DFT results

r²SCAN+D3(BJ) predicts that Na₂La₂AsCl₅ [I4/mmm, No. 139] has a ΔE_f of -2.12 eV/atom.
r²SCAN+rVV10 gives InFeGaF₆ [C2, No. 5] a ΔE_f of -2.46 eV/atom.
r2SCAN gives In₂C₃P₆ [Cmmm, No. 65] a ΔE_f of 0.63 eV/atom.
SevenNet-l3i5 (machine-learned potential) predicts that Ba₇Bi₃S₂ [I4/mmm, No. 139] has a ΔE_f of -1.26 eV/atom.